Relaxed structures from a DFT study of Si substituting for Hf at the (011) twin boundary in monoclinic HfO2

They can include metastable forms and reference structures, such as a clean host or a free molecule. Learned potentials proposed many of the starting structures, and made any amorphous part.

A slab (Hf107O216Si), relaxed in r2SCAN:
324
Lattice="9.3556 -7.3571 0 5.9847 7.3571 0 0 0 45.45" pbc="T T F"
O 8.652 -2.867 6.502
O 4.409 4.49 6.502
O 9.523 4.49 6.502
O 2.802 0.832 7.244
O 7.915 0.832 7.244
O 13.029 0.832 7.244
Hf 7.844 -4.553 7.369
Hf 3.602 2.804 7.369
Hf 8.715 2.804 7.369
Hf 2.953 -1.279 7.55
Hf 8.067 -1.279 7.55
Hf 13.18 -1.279 7.55
O 9.577 -5.294 7.783
O 6.589 -2.641 7.785
O 11.702 -2.641 7.785
O 5.335 2.063 7.783
O 10.448 2.063 7.783
O 7.46 4.717 7.785
O 4.222 -1.617 9.037
O 9.335 -1.617 9.037
O 5.093 5.74 9.037
O 7.121 -4.596 9.284
Hf 1.253 1.357 9.31
Hf 6.366 1.357 9.31
Hf 11.48 1.357 9.309
O 2.879 2.761 9.284
O 7.992 2.761 9.284
O 1.885 -0.644 9.401
O 6.998 -0.644 9.401
O 12.112 -0.644 9.401
Hf 5.916 -2.642 9.685
Hf 11.03 -2.642 9.685
Hf 6.787 4.715 9.685
O 8.927 -6.559 10.346
O 9.894 -4.205 10.255
O 4.685 0.799 10.346
O 9.799 0.798 10.346
O 5.652 3.152 10.255
O 10.765 3.152 10.255
Hf 3.464 -0.741 10.885
Hf 8.577 -0.741 10.885
Hf 13.691 -0.741 10.885
O 7.507 -2.71 11.127
O 12.62 -2.71 11.127
O 8.378 4.647 11.127
Hf 8.167 -4.755 11.229
Hf 3.925 2.603 11.229
Hf 9.039 2.603 11.229
O 2.365 1.129 11.327
O 7.478 1.129 11.327
O 12.592 1.129 11.327
O 5.159 -1.74 11.476
O 10.273 -1.74 11.476
O 6.03 5.617 11.476
O 9.365 -5.248 12.786
O 5.123 2.109 12.786
O 10.236 2.109 12.786
O 2.833 -0.805 12.927
O 7.946 -0.805 12.927
O 13.06 -0.805 12.927
Hf 6.373 -2.26 13.034
Hf 11.487 -2.26 13.034
Hf 7.245 5.097 13.034
O 7.033 -4.296 13.117
O 2.79 3.061 13.117
O 7.904 3.061 13.117
Hf 1.698 1.091 13.352
Hf 6.812 1.091 13.352
Hf 11.925 1.091 13.352
O 5.609 -0.462 13.853
O 10.722 -0.462 13.853
O 6.48 6.895 13.853
O 4.713 -2.831 14.122
O 9.826 -2.831 14.122
O 5.584 4.526 14.122
Hf 8.608 -4.385 14.589
Hf 4.366 2.972 14.589
Hf 9.479 2.972 14.589
O 3.264 1.017 14.817
O 8.378 1.018 14.817
O 13.491 1.017 14.817
Hf 3.93 -1.001 14.909
Hf 9.043 -1.001 14.909
Hf 14.157 -1.001 14.909
O 7.467 -2.459 14.994
O 12.58 -2.459 14.994
O 8.338 4.898 14.994
O 10.251 -5.478 15.172
O 6.009 1.879 15.172
O 11.122 1.879 15.172
O 5.151 -1.329 16.502
O 10.265 -1.329 16.502
O 6.023 6.028 16.502
O 7.976 -4.419 16.597
O 3.734 2.938 16.597
O 8.848 2.938 16.597
Hf 2.173 1.491 16.703
Hf 7.286 1.491 16.703
Hf 12.4 1.491 16.703
O 2.793 -0.565 16.803
O 7.907 -0.565 16.803
O 13.02 -0.565 16.803
Hf 6.805 -2.46 17.014
Hf 11.919 -2.46 17.014
Hf 7.677 4.897 17.014
O 5.598 -4.028 17.399
O 10.711 -4.028 17.398
O 6.47 3.329 17.399
O 10.059 -6.413 18.119
O 5.817 0.944 18.119
O 10.931 0.945 18.12
Hf 4.323 -0.639 18.363
Hf 9.436 -0.639 18.363
Hf 14.55 -0.639 18.363
O 8.351 -2.615 18.473
O 3.337 1.265 18.526
O 8.45 1.266 18.526
O 13.563 1.266 18.526
O 4.109 4.742 18.473
O 9.222 4.742 18.473
Hf 9.125 -4.583 18.608
Hf 4.883 2.774 18.608
Hf 9.997 2.774 18.608
O 5.959 -1.696 18.883
O 11.072 -1.696 18.883
O 6.83 5.661 18.883
O 5.395 -4.214 20.144
O 10.508 -4.214 20.143
O 6.266 3.143 20.144
O 3.193 -0.719 20.262
O 8.306 -0.719 20.262
O 13.419 -0.719 20.262
Hf 2.188 1.278 20.293
Hf 7.302 1.278 20.293
Hf 12.415 1.278 20.293
O 3.651 2.923 20.35
O 7.893 -4.434 20.35
Hf 7.096 -2.513 20.358
Hf 12.209 -2.513 20.358
O 8.765 2.923 20.35
Hf 7.968 4.845 20.358
O 9.662 -6.515 20.892
O 5.42 0.841 20.891
O 10.534 0.842 20.892
O 5.972 -1.733 21.797
O 11.086 -1.733 21.797
O 6.844 5.624 21.797
Hf 9.047 -4.777 22.146
O 8.35 -2.671 22.135
O 3.056 1.171 22.111
O 8.169 1.171 22.111
O 13.283 1.172 22.111
Hf 4.805 2.579 22.146
Hf 9.918 2.58 22.146
O 4.108 4.686 22.135
O 9.222 4.686 22.135
Hf 4.35 -0.644 22.34
Hf 9.464 -0.644 22.339
Hf 14.577 -0.644 22.339
O 5.658 -4.195 23.004
O 10.772 -4.196 23.002
O 6.53 3.162 23.003
O 9.585 -6.503 23.358
O 5.343 0.855 23.358
O 10.456 0.854 23.359
Hf 11.919 -2.562 23.649
Hf 7.678 4.795 23.65
Hf 6.806 -2.562 23.65
O 2.732 -0.636 23.886
O 7.846 -0.636 23.887
O 12.959 -0.636 23.886
O 7.942 -4.422 24.049
Hf 2.093 1.397 24.035
Hf 7.206 1.398 24.035
Hf 12.319 1.398 24.035
O 3.7 2.934 24.049
O 8.813 2.934 24.05
O 5.034 -1.664 24.159
O 10.147 -1.665 24.157
O 5.906 5.693 24.157
O 10.365 -5.216 25.594
O 6.123 2.139 25.595
O 11.235 2.141 25.596
O 7.436 -2.504 25.682
O 12.55 -2.505 25.68
Hf 9.037 -1.018 25.749
Hf 14.15 -1.017 25.748
O 8.309 4.852 25.681
Hf 3.923 -1.018 25.75
O 3.26 1.02 25.844
O 8.374 1.021 25.844
O 13.487 1.022 25.843
Hf 8.582 -4.37 26.105
Hf 4.34 2.987 26.105
Hf 9.453 2.987 26.107
O 4.622 -2.782 26.698
O 9.736 -2.782 26.697
O 0.541 -0.426 26.683
O 5.652 -0.425 26.688
O 10.767 -0.425 26.683
O 5.494 4.575 26.694
Hf 1.689 1.141 27.343
Hf 6.804 1.141 27.345
Hf 11.916 1.142 27.344
O 7.016 -4.268 27.603
Hf 6.372 -2.229 27.629
Hf 11.488 -2.23 27.625
O 2.774 3.086 27.601
O 7.887 3.086 27.604
Hf 7.244 5.126 27.628
O 2.824 -0.757 27.739
O 7.938 -0.754 27.738
O 13.052 -0.753 27.733
O 9.304 -5.287 27.899
O 5.066 2.073 27.903
O 10.177 2.073 27.908
O 5.201 -1.661 29.204
O 10.317 -1.65 29.196
O 6.075 5.695 29.198
O 2.335 1.174 29.371
O 7.445 1.174 29.375
O 12.555 1.178 29.371
Hf 8.145 -4.694 29.478
O 7.506 -2.652 29.532
O 12.623 -2.655 29.525
Hf 3.909 2.661 29.479
Hf 9.017 2.659 29.485
O 8.379 4.698 29.535
Hf 3.473 -0.717 29.783
Hf 8.586 -0.716 29.782
Hf 13.702 -0.713 29.772
O 8.893 -6.5 30.33
O 4.651 0.856 30.343
O 9.876 -4.126 30.42
O 9.758 0.857 30.351
O 5.632 3.227 30.44
O 10.735 3.23 30.448
Hf 5.93 -2.558 31.009
Hf 11.045 -2.556 30.995
Hf 6.806 4.797 31.008
O 1.894 -0.629 31.265
O 7.012 -0.624 31.274
O 12.127 -0.619 31.253
Hf 1.262 1.415 31.292
Hf 6.378 1.41 31.307
Hf 11.483 1.414 31.307
O 7.061 -4.457 31.416
O 2.827 2.898 31.416
O 7.941 2.893 31.439
O 4.218 -1.583 31.59
O 9.336 -1.583 31.582
O 5.096 5.779 31.573
O 9.396 -5.419 32.841
O 5.183 1.913 32.875
O 10.28 1.914 32.894
O 11.697 -2.522 33.029
O 6.571 -2.54 33.054
O 7.443 4.816 33.058
Hf 3.022 -1.07 33.178
Hf 8.143 -1.074 33.178
Hf 13.252 -1.063 33.151
O 2.385 0.976 33.191
O 7.507 0.977 33.223
O 12.61 0.982 33.193
Hf 7.706 -4.416 33.468
Hf 3.495 2.935 33.453
Hf 8.592 2.917 33.492
O 4.691 4.487 33.948
O 3.798 -2.879 33.982
O 8.929 -2.871 33.965
O 4.721 -0.507 34.182
O 9.838 -0.502 34.189
O 5.58 6.846 34.177
Hf 10.134 -6.301 34.595
Hf 5.922 1.038 34.648
Hf 11.05 1.048 34.652
O 6.113 -4.356 34.946
O 11.275 -4.317 34.886
Hf 5.506 -2.311 35.008
Hf 10.661 -2.3 34.973
O 7.032 3.026 34.98
Hf 6.396 5.055 34.99
O 7.063 -0.851 35.134
O 1.923 -0.831 35.143
O 12.187 -0.826 35.114
O 8.44 -5.275 35.24
O 4.257 2.098 35.263
O 9.358 2.059 35.328
O 4.246 -1.961 36.576
O 9.397 -2.024 36.565
O 1.297 1.231 36.571
O 5.101 5.319 36.564
O 6.525 1.084 36.688
O 11.713 1.056 36.722
Hf 2.948 2.562 36.794
Hf 7.239 -4.794 36.862
O 6.643 -2.78 36.895
O 11.793 -2.756 36.896
Hf 8.101 2.57 36.892
O 7.463 4.623 36.995
Hf 7.767 -1.002 37.362
Hf 2.521 -0.875 37.441
Hf 12.929 -0.891 37.374
O 3.751 0.722 37.53
O 14.174 0.751 37.621
O 8.84 0.72 37.718
O 8.918 -4.418 37.925
Si 9.804 -5.954 38.027
O 4.503 3.031 38.042
O 9.68 3.066 38.019
Hf 10.182 -2.752 38.305
Hf 4.972 -2.672 38.308
Hf 5.78 4.515 38.306
Hf 5.517 1.188 38.356
Hf 10.677 1.246 38.392
O 11.06 -4.786 38.588
O 6.066 -0.756 38.625
O 11.213 -0.73 38.616
O 1.031 -0.07 38.614
O 6.029 -4.604 38.722
O 6.854 2.686 38.761
O 8.597 -1.84 38.962
O 3.394 -1.72 38.997
O 13.759 -1.691 39.007

A slab (Hf107O216Si), relaxed in r2SCAN:
324
Lattice="9.3556 -7.3571 0 5.9847 7.3571 0 0 0 45.45" pbc="T T F"
O 8.8 -2.794 6.531
O 9.622 4.445 6.538
O 4.684 4.322 6.653
O 13.312 -0.226 7.059
O 8.161 0.815 7.07
Hf 7.904 -4.349 7.287
O 2.756 0.805 7.282
Hf 3.72 2.691 7.434
Hf 8.876 2.738 7.399
Si 13.46 -1.728 7.504
Hf 2.964 -1.322 7.546
Hf 8.178 -1.167 7.57
O 9.529 -5.262 7.713
O 6.695 -2.589 7.76
O 5.395 1.804 7.787
O 10.644 2 7.776
O 7.522 4.652 7.785
O 12.043 -2.61 7.861
O 4.252 -1.615 9.025
O 9.43 -1.575 9.031
O 4.998 5.589 8.995
O 7.136 -4.641 9.183
Hf 1.243 1.337 9.218
O 2.91 2.683 9.287
O 8.023 2.675 9.277
O 1.879 -0.681 9.383
O 7.078 -0.624 9.373
Hf 6.354 1.329 9.427
Hf 11.485 1.3 9.44
Hf 6.752 4.692 9.641
Hf 5.924 -2.673 9.653
Hf 11.129 -2.604 9.662
O 12.019 -0.645 9.673
O 9.927 -4.209 10.156
O 8.94 -6.573 10.289
O 5.637 3.119 10.251
O 10.763 3.147 10.254
O 4.695 0.754 10.432
O 9.788 0.793 10.418
Hf 3.44 -0.779 10.885
Hf 8.604 -0.784 10.915
Hf 13.696 -0.746 10.851
O 7.512 -2.731 11.07
O 8.368 4.623 11.104
Hf 8.237 -4.745 11.181
O 12.63 -2.761 11.16
O 2.347 1.097 11.323
O 12.651 1.198 11.345
Hf 3.897 2.568 11.259
Hf 9.024 2.603 11.25
O 7.481 1.109 11.37
O 6.035 5.587 11.44
O 5.169 -1.779 11.45
O 10.238 -1.837 11.503
O 9.39 -5.227 12.764
O 5.133 2.116 12.798
O 10.255 2.131 12.788
O 2.831 -0.837 12.923
O 7.944 -0.843 12.932
O 13.053 -0.802 12.901
Hf 6.364 -2.28 13.028
Hf 11.495 -2.271 13.034
Hf 7.229 5.083 13.015
O 7.059 -4.278 13.122
O 2.786 3.034 13.136
O 7.907 3.057 13.122
Hf 1.695 1.074 13.347
Hf 11.942 1.098 13.348
Hf 6.803 1.072 13.372
O 5.597 -0.477 13.837
O 10.719 -0.46 13.824
O 6.466 6.883 13.821
O 4.721 -2.839 14.137
O 5.584 4.518 14.123
O 9.852 -2.839 14.162
Hf 8.614 -4.382 14.586
Hf 4.367 2.964 14.595
Hf 9.482 2.966 14.592
O 3.262 1.002 14.814
O 8.378 1.009 14.815
O 13.495 1.013 14.809
Hf 3.926 -1.012 14.913
Hf 9.056 -1.009 14.911
Hf 14.158 -1.004 14.903
O 7.475 -2.457 15.002
O 12.588 -2.459 14.993
O 8.337 4.89 14.995
O 10.239 -5.51 15.169
O 6.001 1.858 15.185
O 11.124 1.866 15.172
O 5.156 -1.324 16.502
O 10.278 -1.313 16.504
O 6.027 6.031 16.494
O 7.976 -4.425 16.594
O 3.73 2.931 16.596
O 8.849 2.93 16.599
Hf 2.169 1.483 16.699
Hf 7.291 1.484 16.709
Hf 12.403 1.488 16.702
O 2.793 -0.572 16.805
O 7.913 -0.567 16.809
O 13.024 -0.566 16.801
Hf 6.808 -2.462 17.012
Hf 11.919 -2.463 17.012
Hf 7.676 4.892 17.012
O 5.598 -4.03 17.393
O 10.705 -4.031 17.383
O 6.467 3.325 17.393
O 10.066 -6.416 18.126
O 5.827 0.941 18.134
O 10.942 0.944 18.132
Hf 4.324 -0.643 18.364
Hf 9.44 -0.64 18.367
Hf 14.55 -0.642 18.36
O 8.353 -2.618 18.471
O 3.341 1.261 18.523
O 8.457 1.264 18.528
O 13.569 1.263 18.524
O 4.109 4.738 18.468
O 9.222 4.739 18.471
Hf 9.127 -4.585 18.604
Hf 4.884 2.771 18.607
Hf 10 2.773 18.609
O 5.958 -1.701 18.884
O 11.074 -1.703 18.881
O 6.829 5.655 18.88
O 5.398 -4.216 20.142
O 10.514 -4.216 20.133
O 6.269 3.141 20.139
O 7.897 -4.438 20.349
O 3.193 -0.722 20.26
O 8.307 -0.722 20.262
O 13.421 -0.722 20.258
Hf 2.189 1.276 20.291
Hf 7.301 1.276 20.292
Hf 12.415 1.276 20.29
O 3.655 2.919 20.35
Hf 7.097 -2.517 20.357
Hf 12.211 -2.517 20.357
O 8.767 2.921 20.351
Hf 7.967 4.841 20.356
O 9.665 -6.516 20.898
O 5.422 0.839 20.899
O 10.535 0.839 20.896
O 5.973 -1.737 21.797
O 11.086 -1.737 21.795
O 6.843 5.621 21.796
Hf 9.044 -4.782 22.148
O 8.351 -2.675 22.134
O 3.055 1.167 22.11
O 8.169 1.168 22.111
O 13.282 1.167 22.109
Hf 4.803 2.576 22.149
Hf 9.917 2.576 22.148
O 4.108 4.683 22.134
O 9.221 4.684 22.134
Hf 4.35 -0.648 22.339
Hf 9.464 -0.648 22.339
Hf 14.577 -0.647 22.339
O 5.659 -4.2 23.001
O 10.772 -4.201 22.999
O 6.53 3.157 23
O 9.581 -6.508 23.363
O 5.34 0.85 23.365
O 10.454 0.85 23.362
Hf 6.806 -2.565 23.649
Hf 11.919 -2.566 23.648
Hf 7.677 4.792 23.649
O 2.732 -0.64 23.885
O 7.845 -0.64 23.885
O 12.959 -0.64 23.885
O 7.942 -4.426 24.048
Hf 2.091 1.394 24.034
Hf 7.205 1.394 24.034
Hf 12.318 1.394 24.034
O 3.699 2.932 24.048
O 8.814 2.932 24.048
O 5.032 -1.672 24.157
O 10.146 -1.673 24.156
O 5.904 5.685 24.156
O 10.367 -5.213 25.594
O 6.125 2.144 25.595
O 11.238 2.144 25.595
O 7.437 -2.508 25.68
O 12.551 -2.508 25.68
Hf 3.924 -1.019 25.748
Hf 9.038 -1.019 25.748
Hf 14.151 -1.019 25.748
O 8.308 4.85 25.68
O 3.26 1.019 25.84
O 8.374 1.019 25.84
O 13.487 1.019 25.84
Hf 8.582 -4.373 26.105
Hf 4.34 2.984 26.105
Hf 9.453 2.984 26.105
O 4.619 -2.783 26.704
O 9.732 -2.783 26.704
O 0.546 -0.427 26.672
O 5.659 -0.427 26.673
O 10.773 -0.428 26.672
O 5.49 4.574 26.704
Hf 1.691 1.141 27.343
Hf 6.804 1.141 27.343
Hf 11.917 1.141 27.343
O 7.015 -4.271 27.601
Hf 6.375 -2.228 27.623
Hf 11.488 -2.228 27.623
O 2.773 3.086 27.601
O 7.887 3.086 27.601
Hf 7.246 5.129 27.623
O 2.827 -0.75 27.734
O 7.94 -0.75 27.734
O 13.053 -0.75 27.734
O 9.298 -5.302 27.901
O 5.056 2.056 27.901
O 10.17 2.055 27.901
O 5.213 -1.634 29.197
O 10.326 -1.634 29.197
O 6.084 5.723 29.197
O 2.332 1.177 29.372
O 7.446 1.177 29.372
O 12.559 1.177 29.372
Hf 8.149 -4.691 29.478
O 7.51 -2.65 29.519
O 12.624 -2.65 29.519
Hf 3.906 2.666 29.478
Hf 9.02 2.666 29.478
O 8.382 4.707 29.519
Hf 3.474 -0.712 29.775
Hf 8.587 -0.712 29.775
Hf 13.701 -0.712 29.775
O 8.879 -6.494 30.37
O 9.888 -4.125 30.403
O 4.637 0.864 30.37
O 9.75 0.864 30.37
O 5.646 3.232 30.403
O 10.759 3.232 30.403
Hf 5.935 -2.55 30.997
Hf 11.049 -2.55 30.997
Hf 6.807 4.808 30.997
O 1.896 -0.614 31.263
O 7.01 -0.614 31.263
O 12.123 -0.614 31.263
Hf 1.263 1.428 31.298
Hf 6.376 1.428 31.298
Hf 11.49 1.428 31.298
O 7.074 -4.44 31.418
O 2.832 2.917 31.418
O 7.945 2.917 31.418
O 4.202 -1.616 31.57
O 9.316 -1.616 31.57
O 5.074 5.741 31.57
O 9.438 -5.36 32.875
O 5.196 1.997 32.875
O 10.309 1.997 32.875
O 6.578 -2.523 33.04
O 11.691 -2.523 33.04
O 7.449 4.834 33.04
Hf 3.029 -1.04 33.159
Hf 8.143 -1.04 33.159
Hf 13.256 -1.04 33.159
O 2.395 1.007 33.18
O 7.508 1.007 33.18
O 12.622 1.007 33.18
Hf 7.719 -4.41 33.467
Hf 3.477 2.948 33.467
Hf 8.591 2.948 33.467
O 3.778 -2.842 34.033
O 8.892 -2.842 34.033
O 4.649 4.515 34.033
O 4.767 -0.476 34.078
O 9.881 -0.476 34.078
O 5.638 6.881 34.078
Hf 10.172 -6.272 34.632
Hf 5.93 1.085 34.632
Hf 11.043 1.085 34.632
O 6.133 -4.311 34.937
O 11.247 -4.311 34.937
O 7.005 3.046 34.937
Hf 5.534 -2.259 34.965
Hf 10.647 -2.259 34.965
Hf 6.405 5.099 34.965
O 1.96 -0.771 35.102
O 7.074 -0.771 35.102
O 12.187 -0.771 35.102
O 8.434 -5.333 35.271
O 4.192 2.025 35.271
O 9.305 2.025 35.27
O 4.335 -1.744 36.546
O 9.448 -1.744 36.546
O 5.206 5.613 36.546
O 1.422 1.142 36.681
O 6.535 1.142 36.681
O 11.649 1.142 36.681
Hf 7.239 -4.701 36.842
O 6.664 -2.685 36.85
O 11.778 -2.685 36.85
Hf 2.997 2.657 36.842
Hf 8.111 2.657 36.842
O 7.535 4.672 36.85
Hf 2.639 -0.85 37.335
Hf 7.752 -0.85 37.335
Hf 12.866 -0.85 37.335
O 8.927 -4.172 37.767
O 3.677 0.871 37.835
O 8.791 0.871 37.835
O 13.904 0.871 37.835
O 4.685 3.186 37.767
O 9.798 3.186 37.767
Hf 5.055 -2.567 38.3
Hf 10.168 -2.567 38.3
Hf 5.926 4.79 38.3
Hf 9.809 -5.987 38.364
Hf 5.567 1.37 38.365
Hf 10.68 1.37 38.364
O 0.949 -0.622 38.612
O 6.062 -0.622 38.612
O 11.176 -0.623 38.612
O 6.028 -4.477 38.766
O 11.141 -4.477 38.766
O 6.899 2.88 38.766
O 3.433 -1.723 38.945
O 8.546 -1.723 38.945
O 13.66 -1.723 38.945
